Calculated properties

| formula | system | theory | remark | core-level W 4f7/2 binding energy (from the Fermi level, calibrated to one measured line) [eV] | core-level W 4f7/2 binding-energy shift (relative to the substrate's own line) [eV] | initial-state part of the W 4f7/2 shift (relative to the substrate's own line) [eV] | final-state (screening) part of the W 4f7/2 shift (relative to the substrate's own line) [eV] |
|---|---|---|---|---|---|---|---|
| adsorbate-free W(110) | surface W atom (bonded to 10 W, and to Cl and P of the adsorbate; 0.1 Å above the adsorbate-free surface's top heavy atom) beside reacted PCl3 (split into P (on W) and 3 × Cl (on W)), adsorbate coverage of 0.88 per nm² | r2SCAN ΔSCF on r2SCAN+rVV10 geometries | its lab check passed, but had no case like this; other products may be lower | 31.45 | 0.06 | 0.26 | -0.20 |